First-principles data

When monoclinic Cu2Ni2MnF10 (copper nickel manganese fluoride) (space group P21/c, monoclinic) is calculated with r2SCAN+U, the largest altermagnetic splitting is 0.19 eV, the mean altermagnetic splitting is 0.059 eV and the lead of the best altermagnetic order over the best other is 3.4 meV per magnetic atom.